[r2SCAN+rVV10] SiO2 (001) (α-cristobalite structure)/Ag (111) interface: metal–substrate distance = 1.87 Å
[r2SCAN+rVV10] WO3 (001) (monoclinic tungsten trioxide structure)/Bi (0001) interface: metal–substrate distance = 1.78 Å
[r2SCAN+rVV10] NaCl (110) (rock salt structure)/RuAl (110) interface: metal–substrate distance = 2.69 Å
[r2SCAN+rVV10] HfO2 (111) (baddeleyite structure)/Pd (001) interface: metal–substrate distance = 1.58 Å
[r2SCAN+rVV10] CaO (110) (rock salt structure)/Cu (111) interface: metal–substrate distance = 2.30 Å
[r2SCAN+rVV10] AlF3 (10−10) (rhombohedral trifluoride structure)/Al (111) interface: metal–substrate distance = 2.78 Å
[r2SCAN+rVV10] LiGaO2 (100) (β-NaFeO2 structure)/Cu (111) interface: metal–substrate distance = 2.04 Å
[r2SCAN+rVV10] MgAl2O4 (001) (spinel structure)/NiAl (110) interface: metal–substrate distance = 2.63 Å
[r2SCAN+rVV10] KCl (110) (rock salt structure)/Pt (111) interface: metal–substrate distance = 2.59 Å
[r2SCAN+rVV10] KBr (110) (rock salt structure)/Sb (0001) interface: metal–substrate distance = 3.31 Å
[r2SCAN+rVV10] Ca-terminated CaSnO3 (010) (orthorhombic perovskite structure)/Au (111) interface: metal–substrate distance = 2.63 Å
[r2SCAN+rVV10] SrO (001) (rock salt structure)/Rh (001) interface: metal–substrate distance = 2.40 Å
[r2SCAN+rVV10] Sb(0001) on B2O3(01−11) (trigonal boria structure): metal–substrate distance = 3.11 Å
[r2SCAN+rVV10] WO3 (−101) (monoclinic tungsten trioxide structure)/Pd (001) interface: metal–substrate distance = 1.71 Å
[r2SCAN+rVV10] MgO (110) (rock salt structure)/Nb (110) interface: metal–substrate distance = 2.19 Å
[r2SCAN+rVV10] Sr2TiO4 (001) (K2NiF4 structure)/TiN (001) interface: metal–substrate distance = 2.19 Å
[r2SCAN+rVV10] Y2Si2O7 (111) (thortveitite structure)/Sb (0001) interface: metal–substrate distance = 2.50 Å
[r2SCAN+rVV10] TaN (110) (rock salt structure)/NiAl (110) interface: metal–substrate distance = 2.12 Å
[r2SCAN+rVV10] NaCl (001) (rock salt structure)/NiAl (110) interface: metal–substrate distance = 3.43 Å
[r2SCAN+rVV10] Al-terminated LiAlO2 (101) (γ-LiAlO2 structure)/Ru (0001) interface: metal–substrate distance = 1.73 Å
[r2SCAN+rVV10] YAlO3 (010) (orthorhombic perovskite structure)/TiN (001) interface: metal–substrate distance = 1.95 Å
[r2SCAN+rVV10] AlF3 (01−12) (rhombohedral trifluoride structure)/Pt (111) interface: metal–substrate distance = 2.36 Å
[r2SCAN+rVV10] Ti-terminated PbTiO3 (100) (tetragonal perovskite structure)/Pd (111) interface: metal–substrate distance = 2.19 Å
[r2SCAN+rVV10] HfSiO4 (101) (zircon structure)/Ru (0001) interface: metal–substrate distance = 2.23 Å